First-principles data

Ca2MgTe3 (P-3m1) | PET-MAD-S 1.6 (machine-learned potential) | volume 30.4 Å³/atom
barium beryllium nitride (Ba2BeN2) (I4/mmm, #139) | r2SCAN (remark: doubtful) | static dielectric constant 35.0
indium scandium aluminum nitride (In2ScAl2N5) (R3m, #160) | PBEsol (remark: doubtful) | mean electronic relative permittivity 6.414 | long-wavelength refractive index (mean over directions) 2.533
titanium vanadium tantalum carbide (TiV2TaC4) (R3m, #160) | HSE06 | volume 9.6 Å³/atom